DFT results

[r2SCAN+rVV10] CoAl(110)/baddeleyite-type HfO₂(−111) stack (remark: this method failed a lab check: a work of adhesion's change between two substrates): separation work = 1.30 J m⁻², interfacial work of adhesion (bounded above by 2γ of the metal) = 1.30 J m⁻², Young contact angle θ_Y = 121 °
[r2SCAN+rVV10] PtCoO₂(0001) grown on Mg₂Sn(111) (remark: this method failed a lab check: work of separation): ideal work of separation (W_sep) = 3.58 J m⁻²
[HSE06+SOC] GaAs–Ge₁₋ₓSnₓ (x = 0.0625) heterointerface, pseudomorphic on Ge(110) (remark: this method failed a lab check: barrier for electrons): CBM of Ge₀.₉₃₇₅Sn₀.₀₆₂₅ relative to GaAs = -0.097 eV
[r2SCAN+rVV10] Pm-3m BaZrO3(110) on Fm-3m Cu(110) (remark: an idealized interface; this method failed its lab check): inverse interface capacitance (electronic response only) = -0.8 m²/F, added EOT (electronic response only) = -0.3 Å